PBE run on Pb4GeCSn2 in Pm finished: E_form = 0.40 eV atom⁻¹
PBEsol run on trigonal Sn3SSe2 in P-3m1, trigonal finished: cell volume per atom = 25.4 Å³/atom
PBEsol run on Ti2ZrCN2 in I4/mmm, -4.5% biaxial strain in the (110) plane, other dimensions held finished: computed band gap = 0.00 eV
optB88-vdW run on trigonal HfMoSe3Te in P3m1, trigonal finished: E_form = -0.73 eV atom⁻¹
PBEsol run on orthorhombic Pb2TiSnO6 in Amm2, orthorhombic (remark: doubtful) finished: reciprocal of the direction-averaged inverse hole effective mass = 0.625 m0
PET-OMAD-S (machine-learned potential) run on stannite Cu2CdSiTe4 in I-42m, +2.4% uniaxial strain along [110] finished: ΔE vs. the undeformed cell = 2.628 meV atom⁻¹, axial stress under uniaxial loading (tensile positive) = 1.306 GPa
GFN1-xTB (tight binding) run on tetragonal ordered InP0.5As0.5 in P-4m2, tetragonal, +0.8% (110) biaxial strain (remark: without LO-TO splitting) finished: highest-frequency Γ mode without LO–TO splitting = 325 cm-1
PBE run on orthorhombic ordered Cd0.5Zn0.5Se0.5S0.5 in Pmm2, orthorhombic, -1% (001) biaxial strain finished: lattice parameter a = 4.034 angstrom, length of lattice vector b = 4.082 angstrom, lattice parameter c = 5.957 angstrom, theoretical density = 4.888 g/cm³, avg. NN distance rNN = 2.456 angstrom, shortest Zn nearest-neighbour distance = 2.390 angstrom
PET-OMAD-S (machine-learned potential) run on SnGe2Si2 in R3m finished: bulk modulus = 65 GPa
LAK run on hexagonal InGaO3 in P63/mmc, hexagonal finished: conduction-band effective mass = 0.24 m0
PBE run on hexagonal YCrIr3B in P6/mmm, hexagonal finished: E_form = -0.51 eV atom⁻¹
PBEsol run on rhombohedral CaY2CrO6 in R-3, rhombohedral, -1% (0001) biaxial strain finished: lattice parameter a = 5.626 angstrom, lattice parameter c = 13.43 angstrom, theoretical density = 4.952 g/cm³, avg. NN distance rNN = 2.004 angstrom, shortest Cr nearest-neighbour distance = 1.912 angstrom, maximum distance from Cr to its first-shell neighbors = 1.912 angstrom